Computed values

CeHSe(001) surface (#109) | DFT (r2SCAN) (remark: may be polar) | surface energy per unit area: 0.96 J/m²
La2MgGeO6(11-20) surface (#146) | r2SCAN+U | surface energy per unit area: 1.19 J/m²
CoNi (Pnma), (010) surface | DFT (PBEsol) | surface energy per unit area: 2.45 J/m²
LiSbBr4(001) surface (#10) | r2SCAN+rVV10 | surface energy per unit area: 0.10 J/m²
Hf3Fe6H8 (I41/a), (001) surface | DFT (r2SCAN) | surface energy per unit area: 1.32 J/m²
Fe3CoAl4(104) surface (#123) | DFT (r2SCAN) | surface energy per unit area: 2.09 J/m²
Cs2NaEuF6(111) surface (#225) | r2SCAN+rVV10 | surface energy per unit area: 0.50 J/m²
half-Heusler ScNiSb(331) surface (#216), no spin | DFT (r2SCAN) (remark: may be polar) | surface energy per unit area: 1.69 J/m²
Nb4MoAs4 (I4/m), (210) surface | DFT (PBEsol) | surface energy per unit area: 1.36 J/m²
TaFe2C(110) surface (#139) | DFT (r2SCAN) | surface energy per unit area: 2.28 J/m²
MnIrSi(001) surface (#62) | DFT (r2SCAN) | surface energy per unit area: 2.04 J/m²
AlVO3 (R-3), (2-1-13) surface | DFT (r2SCAN) | surface energy per unit area: 1.77 J/m²
Fe3ReO8(20-1) surface (#5) | DFT (r2SCAN) | surface energy per unit area: 0.47 J/m²
KTlHfTiTe4(10-1) surface (#10) | DFT (r2SCAN) | surface energy per unit area: 0.29 J/m²
zinc-blende magnesium telluride(110) surface | DFT (r2SCAN) | surface energy per unit area: 0.38 J/m²
Cr3GaC(130) surface (#63) | DFT (r2SCAN) | surface energy per unit area: 1.75 J/m²
VAu4(231) surface (#87) | DFT (r2SCAN) | surface energy per unit area: 1.16 J/m²
AlVO4 (aluminum vanadate) (#13), (11-1) slab | DFT (r2SCAN) | surface energy per unit area: 0.79 J/m²
LiBeGe14Bi(111) surface (#216) | DFT (r2SCAN) | surface energy per unit area: 0.90 J/m²
Zn3Fe2SiS8 (P21), (100) surface | DFT (r2SCAN) | surface energy per unit area: 0.29 J/m²
In2SbAs(11-20) surface (#156) | r2SCAN+rVV10 | surface energy per unit area: 0.50 J/m²
LiInI4 (lithium tetraiodoindate) (#14), (010) slab | r2SCAN+rVV10 | surface energy per unit area: 0.13 J/m²
Ti2Mn3Al(11-2) surface (#12) | DFT (r2SCAN) | surface energy per unit area: 1.87 J/m²
Li12La3As7(110) surface (#1) | DFT (r2SCAN) | surface energy per unit area: 0.65 J/m²
NbMn2(311) surface (#227) | r2SCAN+rVV10 | surface energy per unit area: 2.58 J/m²
PrNd3(112) surface (#139) | DFT (r2SCAN) | surface energy per unit area: 0.86 J/m²
Ac2O2Se(102) surface (#139) | r2SCAN+rVV10 | surface energy per unit area: 0.93 J/m²
Mg6Sb3As(01-13) surface (#156) | r2SCAN+rVV10 (remark: may be polar) | surface energy per unit area: 0.65 J/m²
wurtzite cadmium telluride(11-20) surface (#186) | DFT (r2SCAN) | surface energy per unit area: 0.23 J/m²
BaBe2N2 (I4/mcm), (103) surface | DFT (r2SCAN) | surface energy per unit area: 0.96 J/m²
NaLaTc2O6(210) surface (#26) | DFT (r2SCAN) | surface energy per unit area: 1.50 J/m²
Hf2Fe9Ge4Si2(01-12) surface (#166) | DFT (r2SCAN) | surface energy per unit area: 1.70 J/m²